Computed values

At the r²SCAN level, K₂P₄O₁₁ [C2, no. 5] shows a ρ_calc of 2.22 g/cc and an atomisation energy per atom of 5.04 eV/atom.